{"formula": "orthorhombic platinum silicide(1 1 1) slab", "sg": "#62", "case": "outer planes as cut: Pt/Si/Pt/Si2 at depths of 0.0/0.8/1.1/1.2 Å, axes: 5.7 × 3.6 × 6.0 Å", "xc": "RPBE//rev-vdW-DF2", "remark": "not checked against measurements", "surface energy [J/m2]": 1.00}
{"formula": "cubic ruthenium aluminide(2 1 0) slab", "sg": "#221", "case": "vicinal of (110), no reconstruction, lowest-energy step termination at mid-range μ in PBEsol, lowest CN = 8 (Al), Al step excess of +0.5 atoms per period over bulk and terrace contributions", "xc": "r²SCAN+rVV10 on rescaled PBEsol geometries", "remark": "not checked against measurements", "surface energy (chemical potentials midway between the pure elements' limits) [J/m2]": 2.36}
{"formula": "a free-standing (001) film of 10 cation layers cut from α-PbO2-type (Pbcn) TiO2", "case": "indexed on a 4.5 × 5.5 × 4.9 Å cell, bare", "xc": "r²SCAN on r²SCAN+rVV10 geometries", "remark": "not checked against measurements", "surface energy (mean of both faces) [J/m2]": 1.31, "magnitude of the difference between its faces' vacuum levels [eV]": 0.00}
{"formula": "unsupported (110) nanosheet comprising 6 cationic layers of t-Hf₀.₅Zr₀.₅O₂ (P42/nmc)", "case": "indexed on a 3.6 × 3.6 × 5.2 Å cell, Hf and Zr in alternate planes, 2×1 cell, bare, held to its symmetry", "xc": "PBEsol on r²SCAN+rVV10 geometries", "remark": "not checked against measurements; keeps its phase only while its symmetry is held", "surface energy (mean of both faces) [J/m2]": 1.86, "energy relative to the bulk monoclinic (P21/c) phase [meV per cation]": 614.8, "magnitude of the difference between its faces' vacuum levels [eV]": 0.00}
{"formula": "a free-standing (101) film of 8 cation layers cut from non-polar orthorhombic (Pbcn) ZrO2", "case": "indexed on a 5.0 × 5.6 × 5.2 Å cell, with 3 H2O taken up on each face per 41 Å² cell", "xc": "r²SCAN on r²SCAN+rVV10 geometries", "remark": "the same calculation in r2SCAN+rVV10 missed its lab check; the Pbcn crystal isn't quite a minimum", "surface energy (mean of both faces, relative to the crystal and free H2O at 0 K) [J/m2]": -0.16}
{"formula": "vacuum-separated HfO₂ (101) slab containing 4 cation planes and constructed from the non-centrosymmetric orthorhombic structure (space group Pca2_1)", "case": "polarization along c, 1 F⁻ adsorbed on the positive surface and 1 O replaced by F on the negative surface per 36 Å² cell", "xc": "r²SCAN+rVV10", "remark": "not checked against measurements", "surface energy (mean of both faces, relative to the crystal and free HF and H2O at 0 K) [J/m2]": 1.36, "energy relative to the bulk monoclinic (P21/c) phase and free HF and H2O at 0 K [meV per cation]": 819.1, "energy of the crystal that it was cut from relative to the bulk monoclinic (P21/c) phase [meV per cation]": 44.8, "energy change from the bare film (per pair of charges put on the faces, taking up HF and giving off H2O, negative if favorable) [eV]": -3.776, "vacuum level at the polarization's positive face minus that at its negative face [eV]": -0.69, "change in ionisation energy from the bare film (from the bulk band edge, mean of both faces) [eV]": 1.14}
{"formula": "monoclinic AlCu(1 1 0) slab", "sg": "#12", "case": "outer planes as cut: Cu/Al/Cu/Cu at depths of 0.0/0.4/0.6/1.0 Å, axes: 12.1 × 4.1 × 6.9 Å", "xc": "optB88-vdW//rev-vdW-DF2", "remark": "not checked against measurements", "surface energy (at mid-range chemical potentials) [J/m2]": 1.61}
{"formula": "freestanding (101̄0)-oriented α-Al₂O₃ (corundum structure, R3̄c) film 12 cation layers thick", "case": "indices based on a 4.8 × 4.8 × 13.0 Å unit cell, F substituted for 3 O per 62 Å² on each face, 2 F per O removed", "xc": "LDA on r²SCAN+rVV10 geometries", "remark": "not checked against measurements", "surface energy (mean of both faces, relative to the crystal and free HF and H2O at 0 K) [J/m2]": 0.51, "energy relative to the bulk α (corundum, R-3c) phase and free HF and H2O at 0 K [meV per cation]": 81.7, "energy change from the bare film (per O replaced by 2 F, taking up HF and giving off H2O, negative if favorable) [eV]": -2.674, "magnitude of the difference between its faces' vacuum levels [eV]": 0.01}